DFT results

When BaSnGe in Pnma is calculated with DFT (r2SCAN), the density is 5.25 g/cm³, the energy above competing phases is 72 meV/atom and the cohesive energy is 3.65 eV/atom. When the PbP (112) surface in I4mm is calculated with DFT (r2SCAN) (remark: perhaps lowered by a distortion), the surface energy is 0.35 J/m².